Crystal & Space group & System & Functional & Remark & Result \\
\hline
AuCu2In4 & C2/m & (100) surface, 7.1 Å film & r2SCAN meta-GGA & - & surface energy 0.9 J/m2 \\
MgLa$_2$Zn$_4$Si$_3$ & P$\bar{4}$m2, #115 & - & OFR2 & - & energy of formation -0.5 eV/atom \\
PbSnS$_2$(10$\bar{1}$0) surface & P$\bar{3}$m1, #164 & slab thickness = 4.7 Å & DFT (PBEsol) & - & ionization energy 4.8 eV \\
PbSi$_2$C$_3$ & P3m1, #156 & $\mathrm{B_{C}}$ (site 4 of 6), dopant: B, 5.56% & r2SCAN meta-GGA & - & lattice constant a 3.289 Å; lattice constant c 16.51 Å; mean distance from the doped site to its 4 nearest neighbours 1.993 Å; change in volume per atom 0.753 % \\
ordered In$_{0.8}$Al$_{0.2}$As$_{0.6}$Sb$_{0.4}$ & Cm, #8 & - & DFT (PBEsol) & - & shear modulus (Hill average) 25.43 GPa; Young's modulus (Hill average) 65.55 GPa; Poisson's ratio (Hill average) 0.289; Vickers hardness (empirical estimate) 3.840 GPa; longitudinal speed of sound in a polycrystal 3.986 km/s; transverse speed of sound in a polycrystal 2.172 km/s \\
ordered PdAl$_{0.9375}$Ga$_{0.0625}$ & Fm$\bar{3}$m, #225 & - & DFT (PBEsol) & - & density of states within about 0.4 eV of the Fermi level 0.338 states/eV per atom \\
GeSi$_3$C$_3$Sn & C2, #5 & neutral $\mathrm{Sn_{Si}}$ (next to 2 C), supercell size: 32 atoms, reference: pure elements & PBEsol+D3(BJ) & doubtful: it includes the strain energy of another functional's geometry & defect formation energy 1.8 eV \\
NaMgLaWO6 & C2/m & Li substituting for Na, 1 in 4 & DD-RSH-CAM & - & calculated widest gap near the Fermi level 6.083 eV; calculated gap between filled and empty levels 6.083 eV \\
Ga$_3$Al$_4$As$_7$ & Cm, #8 & neutral $\mathrm{V_{As}}$ (site 6 of 7), 28 atoms/cell & DFT (PBEsol) & doubtful & net spin moment of the cell 0.481 μB; largest spin moment on one atom 0.069 μB \\
TiMnFe4 & F-43m & Nb substituting for Ti, 1 in 4 & DFT (PBEsol) & - & substitution energy 0.2 eV \\
L12 Ni$_3$Ge & Pm$\bar{3}$m, #221 & $\mathrm{Cu_{Ge}}$, 1/8 substitution & r2SCAN meta-GGA & - & lattice constant a 3.530 Å; mean distance from the doped site to its 12 nearest neighbours 2.497 Å; change in volume per atom -0.246 % \\
NdRh2P2(100) slab & P4/nmm, no. 129 & 4.1 Å slab & PBEsol+SOC & doubtful: the cells may be in different spin or electronic states, so their differences needn't come from the stated change & density of states within about 0.2 eV of the Fermi level 1.897 states/eV per atom; largest orbital moment on one atom, in size 2.066 μB \\
InGa2AlP4 & Amm2 & neutral P-on-Ga antisite (site 1 of 2), 32-atom cell & r2SCAN meta-GGA & - & mean outward shift of the defect site's first shell of neighbours 0.022 Å; largest shift of a host atom 0.223 Å \\
iron trigallide & P4$_2$/mnm, #136 & $\mathrm{Re_{Ga}}$ (3-fold site), 1/24 substitution & DFT (PBEsol) & doubtful: the moment doesn't fit the electron count, so bands are partly filled on this k-mesh & net spin moment of the cell 1.8 μB; largest spin moment on one atom 0.380 μB \\
CsRbH$_2$Br$_3$Cl & C2, #5 & - & SCAN+rVV10 & - & mean electron mass 0.38 m_e \\
SrAu$_2$AgZn$_2$(11$\bar{2}$0) surface & P$\bar{3}$m1, #164 & slab thickness = 4.5 Å & optPBE-vdW & doubtful: it includes the strain energy of another functional's geometry & surface energy 0.8 J/m2 \\
PbGe$_5$SSe$_5$ & Pm, #6 & - & r2SCAN meta-GGA & - & lattice constant a 6.871 Å; lattice constant b 3.951 Å; lattice constant c 10.77 Å; density 5.663 g/cm³; mean distance to the nearest neighbour 2.626 Å; mean distance from Pb to its 6 nearest neighbours 3.063 Å \\
CaMgZn$_2$Al(100) surface & I$\bar{4}$m2, #119 & slab thickness = 12.6 Å & HSE06 hybrid DFT & - & density of states within about 0.2 eV of the Fermi level 0.488 states/eV per atom \\
Mg$_2$Pt$_9$Ni & P4/mmm, #123 & $\mathrm{Li_{Mg}}$, 1/8 substitution & PBEsol+DMFT & - & largest lasting moment of a d shell in the paramagnet 0.383 μB; largest instantaneous moment of a d shell 1.054 μB \\
GaPbIO$_6$ & P312, #149 & - & HSE06 hybrid DFT & - & calculated smallest direct gap 3.729 eV \\
cubic perovskite strontium ferrate(IV) & Pm$\bar{3}$m, #221 & $\mathrm{Cu_{Fe}}$, 1/8 substitution & r2SCAN meta-GGA & doubtful & substitution energy 3.2 eV \\
MgCdSc3Ag & I4/mmm & - & OFR2 & - & energy of formation -0.2 eV/atom \\
Mg$_2$SbAsTe$_4$Br$_2$ & Cm, #8 & - & GAM & - & volume 35 Å³/atom \\
La$_3$YBi$_4$ & Cmmm, #65 & - & MVS & - & density of states within about 0.4 eV of the Fermi level 0.085 states/eV per atom \\
Sr2In3GaO8 & R-3m & - & r2SCAN+D3(BJ)-ATM & doubtful & hole mass (harmonic mean over directions) 1.927 m_e \\
LaAuZn$_2$In(100) surface & I$\bar{4}$m2, #119 & slab thickness = 8.7 Å & r2SCAN+D4+SOC & doubtful & density of states within about 0.2 eV of the Fermi level 0.493 states/eV per atom \\
Sn5Ge4Si3 & Cm & - & optB88-vdW & - & density of states within about 0.4 eV of the Fermi level 0.151 states/eV per atom \\
Pd2B & Pnnm & - & AM05 & - & density of states within about 0.4 eV of the Fermi level 0.267 states/eV per atom \\
Fe$_2$IrRh$_6$ & C2/m, #12 & - & r2SCAN meta-GGA & - & density of states within about 0.2 eV of the Fermi level 1.164 states/eV per atom; spin polarisation near the Fermi level 18.95 %; largest spin moment on one atom 3.286 μB \\
Au$_2$In & I4/mcm, #140 & - & r2SCAN meta-GGA & - & lattice constant a 5.571 Å; lattice constant c 8.062 Å; density 13.51 g/cm³; mean distance to the nearest neighbour 2.800 Å; shortest distance between two atoms 2.761 Å \\
Ca$_3$IrAl$_3$Si$_2$ & - & (10$\bar{1}$0)-oriented film, ~12 Å thick, indexed on the ordered crystal's axes & BLYP & - & density of states within about 0.2 eV of the Fermi level 0.617 states/eV per atom \\
HfAsP & P4/nmm, #129 & vanadium incorporated on the Hf sublattice, 1/8 substitution & r2SCAN+SOC & doubtful: it includes the strain energy of another functional's geometry & substitution energy 1.9 eV \\